First-principles data

[ωB97M-V/SMD//B3LYP-D4] first transition state in the aqueous cleavage of the Si-Si bond of Si(OH)-Si at a corner of a ten-atom cage cut from silicon and capped with H, as on a (111) face (a cluster model of silicon) by HF, 3 further explicit waters, etchant at 1 mol/L, associative path; at this point: Si-F forms and 2 H transfers: Wiberg bond index of the Si–Si bond to the leaving group = 0.80, IAO charge on the central Si atom = 0.74 e, IAO atomic charge on the departing Si atom = 0.06 e, Wiberg bond order of the Si–F bond being formed = 0.29